DFT results

formula, symmetry, theory, D(E) averaged from about 0.2 eV below to about 0.2 eV above E_F [states/eV per atom]
Sc1 Zn3, "P63/mmc, No. 194", AM05, 0.477